{"formula": "surface reaction CH3CH2I_ads → CH2CH2I_ads + H_ads on single-crystal Ru(0001)", "xc": "harmonic transition-state theory on RPBE//rev-vdW-DF2", "remark": "the saddle is mainly another motion than the bond's breaking; a reactant or product has no intact minimum; further bonds break past the saddle", "base-10 logarithm of the forward reaction rate constant in s⁻¹ at 200 °C": 12.0, "base-10 logarithm of the forward reaction rate constant in s⁻¹ at 300 °C": 12.2, "base-10 logarithm of the forward reaction rate constant in s⁻¹ at 400 °C": 12.3, "log10 of the reactive sticking probability at 300 °C": -0.6}
{"formula": "CH2C(O)O* + O* → CHC(O)O* + OH* step on the (110) surface of Mo", "xc": "harmonic transition-state theory on optB88-vdW//rev-vdW-DF2", "remark": "the same calculation in rev-vdW-DF2 missed its lab check on barriers", "log10 of the forward rate constant in s⁻¹ at 200 °C, per site at unit coverages": -4.1, "log10 of the forward rate constant in s⁻¹ at 300 °C, per site at unit coverages": -1.1, "log10 of the forward rate constant in s⁻¹ at 400 °C, per site at unit coverages": 1.0, "log10 of the backward rate constant in site⁻¹ s⁻¹ at 300 °C and unit coverages": 8.4}
{"formula": "surface reaction CHC(CF3)O_ads → CC(CF3)O_ads + H_ads on single-crystal Rh(211)", "xc": "harmonic transition-state theory on rev-vdW-DF2", "remark": "this method missed its lab check on barriers", "base-10 logarithm of the forward reaction rate constant in s⁻¹ at 200 °C": 13.0, "base-10 logarithm of the forward reaction rate constant in s⁻¹ at 300 °C": 13.1, "base-10 logarithm of the forward reaction rate constant in s⁻¹ at 400 °C": 13.1, "log10 of the backward rate constant in site⁻¹ s⁻¹ at 300 °C and unit coverages": 6.5}